Relaxed structures from a DFT study of these cases:
- an O vacancy with added H near the interface of Al2O3 on GaN(0001)
- an O vacancy near the interface of Al2O3 on GaN(0001)

They can include metastable forms and reference structures, such as a clean host or a free molecule. Learned potentials proposed many of the starting structures, and made any amorphous part.

A periodic cell (Al52Ga75H5N75O78, charge +2, net moment 1 μB), relaxed in r2SCAN:
285
Lattice="11.4785 0 0 -0.4415 11.47 0 -0.3313 -0.3754 23.6772" pbc="T T T"
N 7.86 5.496 0.039
N 0.796 10.084 0.038
N 8.742 2.456 0.113
N 2.527 4.009 0.068
N 10.952 4.784 0.144
N 6.539 0.171 0.228
N 0.336 1.688 0.192
N 4.746 6.264 0.171
N 6.961 8.553 0.151
N 3.9 9.359 0.193
N 1.681 7.06 0.258
N 10.043 7.831 0.301
N 9.158 10.888 0.292
Ga 5.161 1.483 0.67
Ga 2.158 2.199 0.695
Ga 7.356 3.736 0.677
Ga 4.312 4.466 0.749
Ga 2.545 10.628 0.746
Ga 10.474 3.004 0.779
Ga 1.228 5.242 0.807
Ga 9.571 6.004 0.814
Ga 6.554 6.75 0.773
Ga 3.477 7.569 0.826
Ga 0.341 8.355 0.84
Ga 5.667 9.829 0.823
Ga 10.97 11.338 0.8
Ga 8.298 0.731 0.851
Ga 8.681 9.084 0.891
N 5.184 1.447 2.66
N 2.111 2.209 2.668
N 10.499 2.976 2.728
N 7.394 3.733 2.676
N 4.306 4.493 2.712
N 1.227 5.267 2.749
N 6.529 6.791 2.733
N 2.539 10.628 2.709
N 10.953 11.38 2.742
N 8.285 0.697 2.778
N 9.609 6.019 2.762
N 3.435 7.565 2.762
N 0.352 8.334 2.776
N 8.72 9.095 2.812
N 5.647 9.86 2.76
Ga 3.431 0.945 3.333
Ga 5.638 3.219 3.328
Ga 6.505 0.19 3.362
Ga 0.354 1.704 3.352
Ga 8.723 2.489 3.369
Ga 2.549 3.98 3.357
Ga 10.94 4.753 3.384
Ga 7.835 5.502 3.36
Ga 4.763 6.275 3.354
Ga 1.671 7.048 3.393
Ga 10.054 7.808 3.39
Ga 6.951 8.573 3.402
Ga 3.87 9.363 3.364
Ga 0.795 10.118 3.397
Ga 9.175 10.89 3.391
N 6.514 0.189 5.315
N 3.421 0.947 5.297
N 0.345 1.704 5.315
N 8.735 2.477 5.33
N 5.64 3.231 5.294
N 2.539 3.991 5.323
N 10.939 4.756 5.345
N 7.843 5.522 5.317
N 4.759 6.294 5.312
N 10.056 7.814 5.348
N 6.96 8.594 5.348
N 3.868 9.365 5.319
N 0.781 10.115 5.347
N 9.176 10.889 5.343
N 1.662 7.049 5.351
Ga 5.184 1.454 5.938
Ga 7.4 3.743 5.946
Ga 4.315 4.506 5.92
Ga 6.528 6.804 5.946
Ga 3.439 7.577 5.932
Ga 11.38 -0.071 5.969
Ga 8.281 0.689 5.955
Ga 2.102 2.208 5.963
Ga 10.503 2.969 5.968
Ga 1.222 5.263 5.974
Ga 9.604 6.027 5.954
Ga 0.34 8.33 5.969
Ga 8.735 9.103 5.961
Ga 5.634 9.879 5.954
Ga 2.549 10.64 5.951
N -0.093 -0.074 7.931
N 8.284 0.679 7.917
N 5.171 1.458 7.891
N 2.091 2.213 7.937
N 10.511 2.965 7.941
N 7.406 3.747 7.904
N 4.313 4.522 7.876
N 9.598 6.026 7.92
N 6.539 6.828 7.9
N 3.437 7.589 7.891
N 0.341 8.328 7.947
N 8.751 9.106 7.922
N 5.632 9.895 7.911
N 2.54 10.645 7.906
N 1.212 5.268 7.97
Ga 8.728 2.46 8.53
Ga 5.63 3.234 8.495
Ga 2.576 3.986 8.524
Ga 7.827 5.532 8.546
Ga 4.771 6.311 8.481
Ga 1.694 7.069 8.508
Ga 10.039 7.801 8.534
Ga 6.968 8.63 8.52
Ga 3.866 9.38 8.525
Ga 0.79 10.129 8.541
Ga 6.504 0.217 8.556
Ga 3.423 0.945 8.565
Ga 0.339 1.682 8.607
Ga 10.894 4.754 8.56
Ga 9.182 10.893 8.567
N 5.62 3.248 10.43
N 4.78 6.337 10.413
N 6.473 0.274 10.518
N 3.384 0.945 10.528
N 8.733 2.465 10.473
N 2.6 4.002 10.52
N 7.795 5.537 10.523
N 1.717 7.058 10.544
N 10.047 7.77 10.529
N 6.983 8.682 10.468
N 3.852 9.397 10.472
N 0.8 10.083 10.521
N 9.205 10.898 10.526
N 0.333 1.644 10.615
N 10.88 4.758 10.572
Ga 1.242 5.252 10.914
Ga 7.378 3.715 11.042
Ga 0.341 8.3 10.968
Ga 10.461 2.919 11.132
Ga 4.396 4.568 11.05
Ga 6.507 6.886 11.079
Ga 3.514 7.62 11.09
Ga 8.758 9.137 11.106
Ga 5.624 9.95 11.073
Ga 8.267 0.688 11.178
Ga 5.116 1.531 11.179
Ga 2.103 2.227 11.169
Ga 9.502 6.03 11.233
Ga 2.543 10.631 11.182
Ga -0.531 11.288 11.278
H 8.336 0.628 12.713
H -0.12 5.232 12.678
O 7.285 3.308 12.858
O 4.846 4.763 12.89
O 0.834 5.105 12.85
O 6.622 7.375 12.86
O 3.95 7.537 12.883
O 9.118 8.949 12.946
O 5.329 10.038 12.892
O 4.669 1.955 12.974
O 1.824 2.504 13.009
O 10.372 2.941 13.087
O 9.119 6.116 13.142
O -0.268 10.669 13.081
O 2.531 10.807 13.064
Al 8.18 7.649 13.689
Al 5.605 3.285 13.755
Al 5.33 8.437 13.819
Al 8.682 2.863 13.885
Al 0.469 3.407 13.894
Al 4.168 6.074 13.854
Al 4.125 10.918 13.967
Al 10.439 9.36 14.185
Al 1.129 11.121 14.281
Al 2.955 2.344 14.412
Al 0.876 6.291 14.423
O 2.602 5.996 14.679
O 8.629 1.311 14.778
O -0.315 4.962 14.867
Al 9.347 5.682 14.944
O 6.982 8.634 14.864
O 5.525 0.491 15.025
O 4.166 3.55 14.996
O 4.263 9.435 14.99
O 5.1 6.866 15.093
O 9.691 7.631 15.088
O 3.062 0.673 15.159
O 0.402 0.76 15.159
O 6.652 2.963 15.227
O 8.913 3.993 15.168
O 0.657 9.576 15.175
O 9.389 10.303 15.31
Al 10.129 0.563 15.415
O 1.464 3.047 15.353
Al 7.006 1.177 15.626
O 7.566 5.958 15.679
Al 7.901 9.666 15.998
Al 6.515 7.323 16.147
Al 7.44 4.212 16.295
O 0.849 6.505 16.35
Al 2.628 6.487 16.407
Al 4.495 0.841 16.525
O 7.198 11.105 16.605
Al 0.697 1.976 16.66
Al 4.343 3.919 16.726
Al -0.101 5.038 16.664
Al 4.098 9.18 16.687
O 10.356 1.551 16.83
O 2.615 8.206 16.795
O 9.822 5.837 16.938
Al 0.999 9.085 16.855
Al 9.611 7.608 17.029
O 7.973 8.271 17.087
O 6.134 1.473 17.236
O 3.79 2.344 17.298
O 5.918 4.514 17.364
O 3.222 5.186 17.402
O 5.341 8.059 17.362
O 10.811 8.842 17.431
O 0.167 3.585 17.534
O 3.987 10.763 17.481
O 8.53 3.849 17.761
Al 7.108 0.392 18.126
O 1.523 1.348 18.117
Al 9.524 2.456 18.06
O 1.556 9.834 18.439
Al 9.059 5.365 18.716
O 8.495 1.18 18.765
Al 3.336 2.314 19.016
O 9.676 7.21 18.986
Al 5.074 7.676 19.084
Al 10.279 9.307 19.11
Al 1.545 -0.045 19.207
Al 5.889 4.638 19.209
O 1.621 6.634 19.324
O 8.685 10.115 19.328
O 5.903 10.796 19.286
O -0.626 11.016 19.285
Al 0.329 3.473 19.407
O 2.16 3.661 19.388
O 10.721 4.97 19.407
Al 2.917 5.32 19.367
O 4.636 6.007 19.396
O 3.733 8.803 19.401
Al 4.094 10.642 19.396
O 10.569 2.206 19.491
O 3.402 0.588 19.615
Al 1.931 8.435 19.633
Al 9.874 0.497 19.688
O 4.83 3.258 19.671
O 7.533 5.204 19.704
Al -0.224 6.667 19.838
O 6.506 8.094 19.937
Al 7.124 9.685 19.875
O 0.106 8.491 20.071
O 1.584 -0.308 21.127
O 6.741 2.081 21.337
O 0.526 3.638 21.311
O 3.02 5.174 21.289
O 3.967 10.598 21.333
O 9.334 0.624 21.412
O 3.404 2.287 21.538
O 5.796 4.774 21.522
O 2.033 8.609 21.455
Al 5.25 2.933 21.57
O 8.965 3.856 21.578
O 10.766 6.307 21.559
O 7.255 9.754 21.639
Al 3.161 0.45 21.684
Al 7.598 5.129 21.664
O 8.018 6.917 21.726
O 4.827 7.639 21.729
O 10.029 9.256 21.738
Al 0.477 9.576 21.777
Al 8.351 2.129 21.907
Al 2.235 3.654 21.854
Al 6.631 8.068 21.896
Al 10.601 4.511 21.954
Al 4.469 5.897 21.991
Al 3.651 8.984 22.023
Al 9.619 7.524 22.158
Al 8.773 10.476 22.156
H -0.023 1.292 22.848
H 6.246 -0.233 22.884
H 1.352 6.712 22.915
N 3.091 0.511 23.648
N 5.262 2.864 23.644

A periodic cell (Al52Ga75H5N75O78, charge +3), relaxed in r2SCAN:
285
Lattice="11.4785 0 0 -0.4415 11.47 0 -0.3313 -0.3754 23.6772" pbc="T T T"
N 8.745 2.444 0.129
N 2.539 4.004 0.095
N 10.955 4.784 0.128
N 7.856 5.484 0.064
N 6.957 8.543 0.145
N 0.802 10.084 0.084
N 6.54 0.157 0.235
N 0.341 1.685 0.205
N 4.74 6.258 0.199
N 3.885 9.337 0.194
N 1.674 7.054 0.274
N 10.039 7.827 0.315
N 9.159 10.888 0.291
Ga 5.167 1.47 0.691
Ga 2.162 2.193 0.713
Ga 7.357 3.723 0.702
Ga 10.48 3.008 0.783
Ga 4.318 4.457 0.777
Ga 1.223 5.234 0.817
Ga 9.578 5.995 0.821
Ga 6.549 6.745 0.79
Ga 3.467 7.557 0.85
Ga 5.658 9.814 0.82
Ga 2.554 10.62 0.772
Ga 10.966 11.339 0.822
Ga 8.297 0.719 0.864
Ga 0.337 8.346 0.864
Ga 8.675 9.081 0.894
N 5.186 1.44 2.674
N 2.112 2.203 2.683
N 10.501 2.975 2.735
N 7.395 3.726 2.692
N 4.308 4.485 2.735
N 6.529 6.784 2.747
N 2.543 10.621 2.728
N 8.286 0.689 2.788
N 1.225 5.259 2.762
N 9.61 6.01 2.771
N 3.432 7.556 2.783
N 0.349 8.325 2.796
N 8.717 9.088 2.816
N 5.645 9.849 2.759
N 10.951 11.375 2.758
Ga 3.431 0.939 3.345
Ga 5.64 3.211 3.344
Ga 6.505 0.178 3.366
Ga 0.352 1.701 3.362
Ga 8.726 2.482 3.377
Ga 2.547 3.975 3.371
Ga 10.939 4.748 3.401
Ga 7.838 5.497 3.374
Ga 4.764 6.268 3.369
Ga 1.668 7.037 3.409
Ga 10.048 7.8 3.4
Ga 6.951 8.567 3.41
Ga 3.872 9.354 3.377
Ga 0.793 10.111 3.408
Ga 9.174 10.881 3.402
N 6.513 0.181 5.318
N 3.419 0.944 5.306
N 0.343 1.699 5.326
N 8.737 2.473 5.339
N 5.641 3.226 5.308
N 2.537 3.988 5.344
N 7.845 5.517 5.335
N 4.761 6.288 5.329
N 3.87 9.357 5.331
N 10.94 4.752 5.37
N 1.662 7.039 5.367
N 10.05 7.804 5.359
N 6.96 8.585 5.358
N 0.779 10.107 5.356
N 9.175 10.877 5.353
Ga 5.184 1.447 5.937
Ga 4.317 4.5 5.929
Ga 3.438 7.569 5.94
Ga 11.379 -0.079 5.973
Ga 8.281 0.682 5.952
Ga 2.098 2.201 5.968
Ga 10.503 2.961 5.979
Ga 7.402 3.737 5.955
Ga 1.221 5.26 5.992
Ga 9.602 6.022 5.976
Ga 6.528 6.797 5.959
Ga 0.334 8.321 5.971
Ga 8.733 9.092 5.975
Ga 5.637 9.873 5.957
Ga 2.548 10.633 5.951
N -0.094 -0.084 7.935
N 8.285 0.676 7.91
N 5.169 1.454 7.887
N 2.085 2.209 7.947
N 7.405 3.743 7.916
N 4.314 4.518 7.891
N 6.535 6.819 7.919
N 3.437 7.583 7.903
N 0.333 8.313 7.942
N 8.748 9.09 7.941
N 5.639 9.891 7.914
N 2.539 10.639 7.904
N 10.514 2.956 7.961
N 1.214 5.27 8.018
N 9.598 6.019 7.957
Ga 6.509 0.219 8.541
Ga 8.725 2.451 8.533
Ga 5.629 3.223 8.496
Ga 2.583 3.973 8.521
Ga 4.766 6.306 8.496
Ga 1.693 7.091 8.523
Ga 6.962 8.62 8.532
Ga 3.872 9.379 8.51
Ga 0.788 10.106 8.529
Ga 3.422 0.94 8.555
Ga 0.339 1.666 8.62
Ga 10.89 4.739 8.567
Ga 7.821 5.525 8.562
Ga 10.047 7.8 8.57
Ga 9.175 10.887 8.556
N 5.609 3.235 10.433
N 4.769 6.329 10.439
N 6.481 0.291 10.497
N 3.38 0.953 10.518
N 8.732 2.462 10.47
N 2.593 4.006 10.547
N 6.955 8.672 10.492
N 3.861 9.399 10.456
N 0.806 10.042 10.481
N 9.187 10.891 10.513
N 0.332 1.616 10.638
N 7.789 5.527 10.552
N 1.719 7.075 10.585
N 10.051 7.764 10.566
N 10.902 4.741 10.653
Ga 1.23 5.269 10.79
Ga 7.368 3.695 11.042
Ga 5.613 9.985 11.049
Ga 4.399 4.555 11.059
Ga 6.496 6.879 11.099
Ga 3.523 7.637 11.095
Ga 0.331 8.294 11.105
Ga 8.736 9.132 11.093
Ga 2.533 10.626 11.117
Ga 8.269 0.689 11.182
Ga 5.111 1.516 11.17
Ga 2.094 2.223 11.176
Ga 10.454 2.889 11.168
Ga 9.51 6.008 11.228
Ga -0.535 11.228 11.228
H 8.317 0.619 12.723
O 7.26 3.257 12.849
O 4.946 4.746 12.883
O 6.527 7.342 12.923
O 4.023 7.64 12.9
O 8.957 9.007 12.941
O 5.304 10.21 12.872
O -0.237 10.336 12.935
O 4.65 1.902 12.995
O 1.867 2.595 13.012
O 2.491 10.783 12.982
O 10.281 2.818 13.058
O 9.121 6.193 13.146
H 10.718 6.969 13.121
O 0.177 7.295 13.155
Al 8.091 7.694 13.707
Al 5.321 8.655 13.743
Al 5.616 3.246 13.77
Al 4.309 6.117 13.764
Al 8.646 2.84 13.881
Al 0.376 2.786 14.029
Al 4.02 11.05 13.992
Al 1.062 11.061 14.109
Al 10.356 9.304 14.17
O 2.667 5.901 14.339
Al 0.977 6.168 14.303
O 0.187 0.928 14.393
Al 3.019 2.287 14.385
O 0.043 4.672 14.553
O 8.63 1.339 14.871
Al 9.246 5.724 14.921
O 6.855 8.61 14.902
O 4.209 3.472 15.009
O 9.531 7.748 15.037
O 4.257 9.496 14.972
O 5.491 0.547 15.079
O 3.038 0.571 15.059
O 8.95 4.019 15.113
O 6.699 2.957 15.234
O 0.588 9.692 15.211
Al 10.175 0.59 15.287
O 9.382 10.344 15.299
O 4.831 6.662 15.376
O 1.563 2.782 15.464
Al 7.008 1.161 15.661
O 7.504 5.951 15.676
Al 7.912 9.619 15.995
O 1.04 6.452 16.085
Al 2.932 6.496 16.124
Al 6.426 7.298 16.199
Al 7.461 4.202 16.304
Al 0.077 4.989 16.387
Al 4.553 0.852 16.612
O 10.044 5.843 16.554
O 7.133 11.031 16.58
O 10.656 1.534 16.712
Al 4.358 3.905 16.726
O 2.638 8.197 16.707
Al 4.089 9.219 16.677
Al 1.016 9.03 16.802
Al 0.882 2.159 16.939
Al 9.579 7.495 17.036
O 7.951 8.223 17.091
O 6.185 1.471 17.289
O 3.801 2.327 17.344
O 3.22 5.184 17.306
O 5.951 4.461 17.394
O 5.321 8.114 17.395
O 10.812 8.733 17.388
O 4 10.77 17.526
O 0.215 3.712 17.563
O 8.654 3.86 17.716
Al 9.667 2.431 17.918
Al 7.161 0.34 18.117
O 1.617 1.43 18.333
O 1.516 9.806 18.418
O 8.628 1.132 18.573
O 9.631 6.907 18.824
Al 9.031 5.182 18.913
Al 10.395 9.429 18.99
Al 3.35 2.298 19.092
Al 5.043 7.668 19.103
Al 5.857 4.601 19.231
O -0.57 11.095 19.228
Al 1.625 -0.071 19.275
Al 2.892 5.345 19.303
O 1.572 6.611 19.297
O 8.758 10.071 19.287
O 5.974 10.759 19.304
O 10.615 2.206 19.413
O 2.182 3.694 19.384
O 4.618 5.983 19.355
O 3.698 8.788 19.43
Al 0.368 3.478 19.491
Al 4.157 10.61 19.452
O 10.682 4.855 19.604
Al 1.876 8.404 19.621
O 3.459 0.538 19.663
Al 9.91 0.53 19.667
O 4.844 3.217 19.707
O 7.491 5.082 19.776
Al -0.272 6.621 19.802
Al 7.2 9.609 19.84
O 6.504 8.049 19.933
O 0.016 8.436 19.981
O 1.595 -0.331 21.151
O 6.745 2.058 21.35
O 3.003 5.184 21.292
O 9.335 0.624 21.372
O 0.552 3.572 21.359
O 1.973 8.595 21.442
O 3.988 10.558 21.373
O 3.395 2.272 21.532
Al 5.258 2.918 21.6
O 8.96 3.837 21.604
O 5.766 4.762 21.567
O 10.777 6.332 21.56
O 7.319 9.703 21.605
Al 3.187 0.428 21.718
Al 7.573 5.099 21.732
O 8.031 6.89 21.722
O 4.814 7.615 21.72
O 10.077 9.266 21.778
Al 8.35 2.121 21.932
Al 2.256 3.657 21.89
Al 10.611 4.514 21.917
Al 6.633 8.045 21.893
Al 0.47 9.583 21.852
Al 4.443 5.882 22.023
Al 3.617 8.941 22.022
Al 9.627 7.527 22.175
Al 8.796 10.475 22.154
H 6.241 -0.24 22.891
H -0.01 1.296 22.86
H 1.34 6.705 22.93
N 3.097 0.501 23.666
N 5.263 2.85 23.661

A periodic cell (Al52Ga75H5N75O78, charge +1), relaxed in r2SCAN:
285
Lattice="11.4785 0 0 -0.4415 11.47 0 -0.3313 -0.3754 23.6772" pbc="T T T"
N 7.858 5.496 0.04
N 0.794 10.085 0.042
N 8.738 2.457 0.118
N 2.524 4.005 0.067
N 10.952 4.782 0.133
N 6.537 0.17 0.234
N 0.334 1.686 0.195
N 4.746 6.263 0.18
N 6.959 8.555 0.153
N 3.9 9.359 0.192
N 1.68 7.058 0.257
N 10.039 7.832 0.301
N 9.154 10.893 0.288
Ga 5.157 1.481 0.67
Ga 2.157 2.195 0.699
Ga 7.351 3.737 0.679
Ga 2.543 10.626 0.747
Ga 10.473 3.005 0.779
Ga 4.309 4.462 0.75
Ga 1.225 5.238 0.804
Ga 9.572 6.001 0.809
Ga 6.555 6.75 0.777
Ga 3.476 7.57 0.827
Ga 0.339 8.353 0.839
Ga 5.664 9.826 0.829
Ga 10.966 11.335 0.803
Ga 8.296 0.731 0.857
Ga 8.679 9.087 0.89
N 5.183 1.437 2.663
N 2.111 2.198 2.674
N 10.501 2.967 2.73
N 7.394 3.725 2.679
N 4.305 4.483 2.715
N 1.227 5.257 2.748
N 6.532 6.784 2.736
N 2.539 10.618 2.711
N 10.952 11.369 2.745
N 8.286 0.688 2.784
N 9.611 6.01 2.76
N 3.435 7.558 2.763
N 0.352 8.325 2.774
N 8.721 9.089 2.812
N 5.647 9.851 2.765
Ga 3.431 0.931 3.341
Ga 5.639 3.208 3.332
Ga 6.506 0.18 3.369
Ga 0.353 1.691 3.361
Ga 8.724 2.48 3.374
Ga 2.548 3.97 3.362
Ga 10.941 4.745 3.39
Ga 7.839 5.494 3.365
Ga 4.763 6.267 3.355
Ga 1.671 7.038 3.396
Ga 10.055 7.799 3.392
Ga 6.955 8.566 3.409
Ga 3.868 9.355 3.373
Ga 0.795 10.107 3.402
Ga 9.178 10.88 3.404
N 6.518 0.173 5.321
N 3.423 0.923 5.305
N 0.346 1.679 5.324
N 8.738 2.459 5.334
N 5.644 3.212 5.296
N 2.54 3.972 5.327
N 7.848 5.506 5.321
N 4.762 6.28 5.311
N 1.663 7.031 5.348
N 10.059 7.798 5.344
N 3.868 9.351 5.327
N 0.783 10.095 5.346
N 10.941 4.739 5.351
N 6.966 8.581 5.354
N 9.183 10.871 5.355
Ga 5.185 1.435 5.947
Ga 4.321 4.49 5.918
Ga 6.531 6.789 5.95
Ga 3.437 7.559 5.94
Ga 8.286 0.669 5.966
Ga 2.104 2.184 5.968
Ga 10.507 2.949 5.975
Ga 7.405 3.727 5.954
Ga 1.224 5.249 5.985
Ga 9.608 6.018 5.969
Ga 0.341 8.313 5.982
Ga 8.745 9.081 5.982
Ga 5.636 9.863 5.963
Ga 2.54 10.616 5.977
Ga 10.949 11.37 5.997
N 8.29 0.655 7.924
N 5.171 1.435 7.899
N 2.096 2.176 7.936
N 10.516 2.933 7.945
N 7.412 3.726 7.912
N 4.325 4.499 7.869
N 9.604 6.014 7.929
N 6.543 6.808 7.899
N 3.437 7.566 7.889
N 0.344 8.3 7.935
N 8.767 9.076 7.939
N 5.637 9.875 7.915
N 2.524 10.608 7.931
N -0.075 -0.12 7.959
N 1.218 5.243 7.977
Ga 8.733 2.435 8.54
Ga 5.635 3.212 8.504
Ga 2.589 3.951 8.504
Ga 4.773 6.293 8.479
Ga 1.686 7.066 8.542
Ga 6.98 8.609 8.526
Ga 3.868 9.355 8.533
Ga 6.509 0.195 8.566
Ga 3.424 0.904 8.579
Ga 0.345 1.644 8.616
Ga 10.889 4.73 8.555
Ga 7.834 5.519 8.552
Ga 10.077 7.783 8.603
Ga 0.785 10.053 8.64
Ga 9.19 10.866 8.584
N 5.626 3.226 10.441
N 4.789 6.313 10.407
N 6.478 0.258 10.524
N 3.392 0.897 10.542
N 8.738 2.439 10.484
N 2.623 3.945 10.489
N 7.797 5.52 10.524
N 1.727 7.02 10.522
N 6.989 8.664 10.467
N 3.859 9.37 10.474
N 9.209 10.877 10.537
N 0.338 1.604 10.62
N 10.878 4.728 10.568
N 10.083 7.749 10.565
N 0.791 9.962 10.613
Ga 1.272 5.214 10.806
Ga 7.389 3.7 11.041
Ga 4.396 4.551 11.048
Ga 10.471 2.885 11.131
Ga 6.507 6.872 11.082
Ga 3.505 7.588 11.069
Ga 8.78 9.102 11.102
Ga 5.626 9.929 11.072
Ga 8.274 0.658 11.194
Ga 5.115 1.509 11.188
Ga 2.11 2.183 11.157
Ga 9.5 6.037 11.241
Ga 2.524 10.576 11.207
Ga -0.513 11.227 11.297
Ga 0.366 8.151 11.427
H -0.084 4.992 12.462
H 8.322 0.619 12.729
O 0.855 4.973 12.756
O 7.302 3.34 12.864
O 4.801 4.787 12.893
O 6.589 7.378 12.858
O 3.916 7.542 12.875
O 5.313 10.047 12.884
O 4.663 1.988 12.988
O 1.852 2.456 12.994
O 9.073 8.972 12.952
O 10.407 2.977 13.102
O 9.09 6.142 13.14
O -0.296 10.703 13.129
O 2.525 10.794 13.09
Al 8.144 7.663 13.689
Al 5.617 3.329 13.754
Al 5.303 8.442 13.806
Al 8.707 2.912 13.905
Al 0.539 3.414 13.859
Al 4.084 6.089 13.868
Al 0.823 6.488 13.911
Al 4.125 10.939 13.98
Al 10.42 9.345 14.186
Al 1.123 11.071 14.32
Al 3.009 2.324 14.371
O 2.436 6.12 14.63
O 8.664 1.351 14.785
O -0.233 5.263 14.843
Al 9.389 5.754 14.936
O 6.949 8.641 14.861
O 5.562 0.518 15.008
O 4.168 3.588 14.984
O 4.283 9.461 14.988
O 5.046 6.86 15.095
O 9.645 7.681 15.093
O 0.453 0.736 15.227
O 3.116 0.673 15.159
O 6.691 3.001 15.214
O 8.982 4.054 15.168
O 0.629 9.496 15.173
O 1.486 3.062 15.319
O 9.374 10.329 15.296
Al 10.164 0.576 15.42
Al 7.036 1.204 15.617
O 7.547 5.986 15.649
Al 7.892 9.675 15.981
Al 6.481 7.332 16.137
Al 7.46 4.26 16.277
Al 2.529 6.536 16.378
Al 4.523 0.866 16.515
O 7.204 11.121 16.599
Al 0.713 2.042 16.654
Al 4.323 3.968 16.712
Al -0.066 5.213 16.651
O 0.795 6.752 16.713
Al 4.109 9.213 16.681
O 10.375 1.623 16.807
O 2.672 8.236 16.764
Al 0.937 8.851 16.838
O 9.783 5.871 16.936
Al 9.565 7.639 17.058
O 7.93 8.293 17.093
O 6.157 1.503 17.224
O 3.804 2.374 17.278
O 5.909 4.544 17.348
O 3.185 5.23 17.352
O 5.342 8.086 17.363
O 10.716 8.917 17.428
O 0.21 3.702 17.479
O 4.014 10.793 17.485
O 8.511 3.873 17.754
Al 9.506 2.485 18.037
Al 7.113 0.405 18.115
O 1.538 1.41 18.134
O 1.52 9.787 18.415
O 8.502 1.197 18.749
Al 9.056 5.386 18.71
Al 3.305 2.318 18.982
O 9.656 7.212 18.999
Al 5.067 7.688 19.071
Al 10.289 9.366 19.104
Al 1.56 -0.054 19.159
Al 5.883 4.642 19.187
O 5.915 10.818 19.291
O -0.62 11.069 19.273
Al 0.336 3.516 19.36
O 2.167 3.693 19.373
O 10.708 4.986 19.421
Al 2.91 5.349 19.364
O 4.63 6.014 19.378
O 1.629 6.651 19.403
O 3.735 8.822 19.418
O 8.693 10.147 19.364
Al 4.107 10.656 19.395
O 10.569 2.253 19.452
O 3.397 0.587 19.597
Al 1.925 8.453 19.641
Al 9.883 0.542 19.686
O 4.827 3.259 19.662
O 7.523 5.209 19.703
Al -0.232 6.687 19.839
O 6.495 8.108 19.941
Al 7.127 9.695 19.875
O 0.086 8.512 20.077
O 1.583 -0.309 21.116
O 6.738 2.085 21.339
O 0.531 3.647 21.294
O 3.031 5.17 21.297
O 3.971 10.613 21.337
O 9.342 0.651 21.412
O 3.399 2.286 21.535
O 5.792 4.777 21.528
O 2.027 8.626 21.464
Al 5.242 2.937 21.551
O 8.96 3.862 21.579
O 10.763 6.32 21.564
O 7.25 9.764 21.643
Al 3.152 0.453 21.677
Al 7.592 5.135 21.655
O 8.012 6.924 21.727
O 4.824 7.639 21.736
Al 2.234 3.655 21.847
O 10.026 9.27 21.755
Al 0.472 9.585 21.777
Al 8.346 2.142 21.913
Al 10.603 4.518 21.933
Al 6.626 8.076 21.894
Al 4.469 5.898 22.001
Al 3.65 8.992 22.017
Al 8.77 10.492 22.147
Al 9.615 7.534 22.157
H 6.245 -0.237 22.89
H -0.024 1.291 22.851
H 1.351 6.71 22.914
N 3.087 0.509 23.648
N 5.258 2.862 23.646
